Calculated properties

r²SCAN+rVV10 run on RuMoGe (210) (space group F-43m) finished: surface energy = 2.6 J/m^2
HSE06 hybrid DFT run on defect chalcopyrite cobalt thiogallate finished: calculated minimum vertical gap between the valence and conduction bands = 3.25 eV
Boltzmann equation in PET-MAD, on a structure that the potential relaxed and DFT didn't run on Cd3P2O8 (space group P21/c), temperature: 300 finished: average lattice thermal conductivity at 300 K from the Boltzmann transport equation with a machine-learned potential = 0.83 W/m-K, MLIP-BTE lattice thermal conductivity κL in the best-conducting direction at 300 K = 1.00 W/m-K, phonon thermal conductivity κph in the direction where it is lowest, from the Boltzmann equation with an ML potential at 300 K = 0.71 W/m-K, highest-to-lowest directional ratio of lattice thermal conductivity κl at 300 K obtained by solving the BTE with a machine learning potential (MLP) = 1.41, average isotopically pure lattice thermal conductivity at 300 K (BTE, machine-learning potential) = 0.83 W/m-K, phonon ⟨Γ/ω⟩ at 300 K (MLIP, BTE) = 6.31 %
r2SCAN meta-GGA run on Ca₃Na₅SbN (space group P4mm) finished: formation enthalpy = -0.6 eV atom⁻¹
r2SCAN meta-GGA run on Al₂Ga₃Cu₅Se₉S (30-1) (space group C2) finished: surface energy = 0.5 J/m^2
r2SCAN meta-GGA run on SrGe₃Si₄ (space group R-3m) finished: net spin moment = 0.0 Bohr magnetons per atom
r2SCAN meta-GGA run on TlNi2O4 (space group Fd-3m) finished: formation enthalpy = -1.0 eV atom⁻¹
r2SCAN meta-GGA run on Lu₃Ge₂Si₂ (space group Immm) finished: ρ_calc = 8.77 g/cm^3, energy relative to competing phases = 42 meV/atom, cohesive energy = 5.00 eV atom⁻¹, total DOS at the Fermi energy = 0.27 per eV per atom
r2SCAN meta-GGA run on Ni3ZnN (space group Cmcm) finished: elastic shear modulus = 69 GPa, elastic modulus = 185 GPa
HSE06 hybrid DFT run on Th4TiGe4MoN14 (space group P-4) finished: formation enthalpy = -0.9 eV atom⁻¹
r2SCAN meta-GGA run on InNb₄Ti₂Zr (space group P4/mmm) finished: formation enthalpy = -0.1 eV atom⁻¹
HSE06+D3 run on α-beryllium chloride (space group Ibam) finished: calculated minimum vertical gap between the valence and conduction bands = 8.11 eV, ρ_calc = 2.04 g/cm^3, energy relative to competing phases = 13 meV/atom [measured: density = 1.899 g/cm³ (α' (metastable, orthorhombic body-centred, SiS2 type))]